* Ir(111) with a quarter monolayer of O adsorbed at fcc hollows in a (2×2) pattern, C atom (bonded to 3 H and C; one of 2 alike) of intact adsorbed SiH3(NEt2), at a coverage of 0.98/nm²: RPBE ΔSCF on r2SCAN+rVV10 geometries (remark: its lab check passed, but had no case like this; at best metastable, as a reacted form is lower) core-level C 1s binding energy (from the Fermi level, calibrated to one measured line) 284.22 eV
* ordered ZnSe₀.₂₅S₀.₇₅ [P4̄3m], interstitial Co atom (Coᵢ), alloy with an ordered atomic arrangement: DD-RSH-CAM (remark: a lower state may be missing; this method missed its lab check on levels) zero phonon line (electron capture at charge +2) 1.86 eV, relaxation energy (electron capture at charge +2) 0.79 eV, emission peak if radiative (electron capture at charge +2) 1.07 eV, emission width at 300 K (electron capture at charge +2) 0.49 eV
* C54 TiSi₂(001)/bilayer-graphene coincidence interface with Mn at a substitutional Si site, 1 solute per 0.59 nm², 1:4 surface-cell match, 0.1° rotation, graphene strained -2.8% and -3.4%, a < b < c setting: rev-vdW-DF2 (remark: not checked against measurements; an idealized interface, with no sites tried inside the graphene) segregation energy from a substitutional site in bulk TiSi2 (negative if bound) (most stable site) -1.75 eV
* bare β-Ga2O3(010), surface Ga atom (bonded to 5 O; 1.7 Å below the adsorbate-free surface's top heavy atom) beside reacted GaMe3 (split into C2H6Ga (on O) and CH3 (on Ga)), coverage 0.73 per nm²: PBEsol ΔSCF on r2SCAN+rVV10 geometries (remark: its lab check passed, but had no case like this; the surface is metastable, as it has a lower form; other products may be lower) core-level Ga 2p3/2 binding-energy shift (relative to the substrate's own line) 0.32 eV
* H-covered Ge(110) with one adatom bound to each topmost Ge, etch step (*Ge)(*GeH)2GeBr + HF(g) → (*Ge)(*GeH)GeBrF + *GeH2 (HF breaking the Ge-Ge chain bond), simulation cell of 1.36 nm²: transition-state theory on r2SCAN+rVV10 (remark: this method missed its lab check on barriers) log10 of the rate of crossing the barrier in s⁻¹ (from the gas at 1 Torr, per free site, 25 °C) -31.4, log10 of the rate of crossing the barrier in s⁻¹ (from the gas at 1 Torr, per free site, 250 °C) -16.6, log10 of the rate of crossing the barrier in s⁻¹ (from the gas at 1 Torr, per free site, 600 °C) -8.5, log10 of the rate constant of crossing the barrier in s⁻¹ (from the adsorbed state, 25 °C) -26.6, log10 of the rate constant of crossing the barrier in s⁻¹ (from the adsorbed state, 250 °C) -10.0, log10 of the rate constant of crossing the barrier in s⁻¹ (from the adsorbed state, 600 °C) -1.2
* N-covered (11.5 per nm²) rearranged C54-TiSi₂(001), starting from the bare surface, surface area of 1.57 nm² per cell: r2SCAN+rVV10 (remark: a rebuilt layer, which a real surface needn't reach; from a provisional projection) mean N-Si ICOHP (added N bonded to 2 Si and 1 Ti) -8.52 eV, mean N-Si bond order ICOBI (added N bonded to 2 Si and 1 Ti) 0.85, mean N-Ti ICOHP (added N bonded to 2 Si and 1 Ti) -3.88 eV, mean N-Ti bond order ICOBI (added N bonded to 2 Si and 1 Ti) 0.70
* B on the Si site at the tetragonal MoSi₂(110)‖bcc Ta(110) coincidence interface, minimum-energy site, one solute / 1.06 nm², 3:7 surface supercell match, θ = 24.7°, Ta strains 1.4% and -3.1%: r²SCAN (remark: an idealized interface, with no sites tried inside the Ta) shortest B-Si distance from the solute 1.96 Å, shortest B-Ta distance from the solute 2.24 Å, shortest B-Mo distance from the solute 2.45 Å, Bader charge of the B solute -1.49 e, Voronoi volume of the B solute 13.1 Å³
* layered hexagonal (held flat) AlN with In on 12.5% of the cation sites and Y on 12.5% of the cation sites, stress-free, one quasi-random Al36In6Y6N48 cell: HSE06 on r2SCAN+rVV10 geometries (remark: not checked against measurements) energy relative to the wurtzite phase 252.6 meV per formula unit